Computed values

PBEsol run on chalcopyrite ZnSiAs2, neutral silicon vacancy (VSi), 32-atom supercell, -1% in-plane biaxial strain, (001)-oriented in the ordered crystal's frame, pure-element reservoirs finished: formation energy = 3.02 eV